{"compound": "gas-phase reaction SiCl3(dmp) → SiCl3 + dmp", "system": "dmp: 3-dimethylaminopropyl", "method": "PBE0-D3(BJ)", "d_reactant(Si-C), leaving ligand [Å]": 1.860, "d_reactant(Si-N), leaving ligand [Å]": 3.064, "cumulative Wiberg-Mayer bond order of the leaving ligand to the remaining fragment": 0.92, "relaxed force constant of the bond that breaks [N/m]": 287, "Q_Bader(L), L = leaving ligand, reactant geometry [e]": -0.60, "D_e to unrelaxed fragments [kJ/mol]": 430}
{"compound": "gas-phase reaction SiCpMe3 → SiCpMe2 + Me", "method": "PBE0-D3(BJ)", "d_reactant(Si-C), leaving ligand [Å]": 1.874, "cumulative Wiberg-Mayer bond order of the leaving ligand to the remaining fragment": 0.89, "relaxed force constant of the bond that breaks [N/m]": 283, "Q_Bader(L), L = leaving ligand, reactant geometry [e]": -0.71, "D_e to unrelaxed fragments [kJ/mol]": 423}
{"compound": "the gas-phase reaction SiMe3Br → SiMe2Br + Me", "method": "PBE0-D3(BJ)", "d_reactant(Si-C), leaving ligand [Å]": 1.862, "cumulative Wiberg-Mayer bond order of the leaving ligand to the remaining fragment": 0.90, "relaxed force constant of the bond that breaks [N/m]": 294, "Q_Bader(L), L = leaving ligand, reactant geometry [e]": -0.69, "D_e to unrelaxed fragments [kJ/mol]": 421}